Computed values

Compound & Case & Method & Remark & Result \\
\hline
Co at the Ir(111)/α-quartz SiO2(0001) coincidence interface with O-terminated SiO2 & most favourable interstitial site, a single solute atom per 0.83 nm², 13:4 in-plane cell ratio, misoriented by 13.9°, SiO2 strained -0.4%/-0.4% & DFT (r2SCAN) & not checked against measurements; an idealized interface, with no sites tried inside the SiO2; the partner has distorted & E_seg relative to a substitutional site in bulk Ir (negative if bound) -1.34 eV \\
fcc Ir Σ3(111)[1-10] symmetrical tilt grain boundary with Ta solute & solute coverage of one atom per 0.77 nm² & RPBE & the same calculation in r2SCAN missed its lab check & solute segregation energy to the lowest-energy site from a substitutional site in bulk Ir (negative if bound) -0.10 eV \\
Ta at the coincidence interface of Ir(111) with bcc Ta(110) & Γ = 1/0.77 atoms/nm², 6:5 interface supercell, twisted by 19.5°, Ta lattice strained 0.8% and -1.3% & DFT (PBEsol) & not checked against measurements; an idealized interface, with no sites tried inside the Ta & solute segregation energy to the lowest-energy site from a substitutional site in bulk Ir (negative if bound) 0.06 eV \\
molybdenum at the coincidence-lattice interface of iridium (111) with the titanium-terminated (111) face of TiN & on the most loosely packed Ir site, 1.02 nm²/solute, 16:13 matched surface cells, rotated 13.9°, TiN strained by 0.8%/0.8% & DFT (r2SCAN) & not checked against measurements; an idealized interface, with no sites tried inside the TiN & E_seg relative to a substitutional site in bulk Ir (negative if bound) 1.27 eV \\
W at the Ir/TaN coincidence phase boundary, (111) plane of Ir against the N-terminated (0001) plane of WC-type TaN & solute coverage 1 atom per 1.02 nm², 16:13 coincidence cell, 13.9° rotation, TaN strained 2.7% and 2.7% & DFT (PBEsol) & not checked against measurements; an idealized interface, with no sites tried inside the TaN & solute segregation energy to the lowest-energy site from a substitutional site in bulk Ir (negative if bound) -0.34 eV \\